DFT results

cubic CsPbBr3 (space group Pm-3m) (+3.6% shear strain between [110] and [001]) was studied in PET-OMAD-S (machine-learned potential), where its wavenumber of the lowest-lying optical phonon at the Brillouin zone centre (negative if imaginary) equals -26.91 cm-1.
trigonal MgZn₂O₃ (space group No. 156) (at a pressure of 12 GPa) was studied in PBEsol, where its wavenumber of the lowest-lying optical phonon at the Brillouin zone centre (negative if imaginary) equals 65.21 cm-1, its direction-averaged optical dielectric constant equals 4.171 and its static refractive index n(0) averaged over directions equals 2.042.
Within rev-vdW-DF2, monoclinic SbB₂N₃ (space group No. 12) is found to have a harmonic mean of the directional hole effective masses of 1.727 m₀.
Within PET-OMAD-S (machine-learned potential), NiAs-type aluminium phosphide is found to have a volume of 15.9 Å³ per atom.
Within PET-OMat-S (machine-learned potential), orthorhombic TaNb₅N₆ (space group No. 25) (+1% biaxial strain parallel to (100)) is found to have a strain energy of 4.859 meV atom⁻¹ and a mean in-plane stress (negative in compression) of 6.961 GPa.
Within HSE06, ScInAl2N4 (space group I-4) (+1.2% uniaxial strain along [001]) is found to have a calculated minimum direct band gap of 3.990 eV.
monoclinic Cd₃S₂Se (space group No. 8) was studied in vdW-DF2, where its formation energy from the elements equals -0.80 eV atom⁻¹.
Within r2SCAN, monoclinic WMoN (space group No. 10) is found to have a cell parameter a of 4.991 angstrom, a b lattice parameter of 2.872 angstrom, a c-axis lattice parameter of 5.296 angstrom, a crystal density of 13.55 g/cc, a mean nearest-neighbour distance of 2.148 angstrom and a β (conventional cell) of 108.4 degrees.
Within r2SCAN, tetragonal NbAg (space group No. 123) (in the NbRu lattice) is found to have a mean nearest-neighbour distance of 2.743 angstrom and an Ag-site bond length averaged over the 14 nearest neighbours of 2.923 angstrom.
tetragonal CdHg₄S₅ (space group No. 119) was studied in PBEsol, where its wavenumber of the lowest-lying optical phonon at the Brillouin zone centre (negative if imaginary) equals 24.53 cm-1.
Within PET-OMat-S (machine-learned potential), tetragonal AgAl₃ (space group No. 139) is found to have a volume of 17.0 Å³ per atom.
Within RPBE, rhombohedral Pb₅S₃Se₂ (space group No. 166) ((0001) biaxial strain, ε_∥ = +4.5%, ε_⊥ = 0) is found to have a strain energy of 34.84 meV atom⁻¹ and a mean in-plane stress (negative in compression) of 3.899 GPa.